Formula & Symmetry & Method & Calculated band gap E$_g$ [eV] \\
\hline
Bi1 Li1 Sr1 & Pnma, No. 62 & r²SCAN+rVV10 & 0.9 \\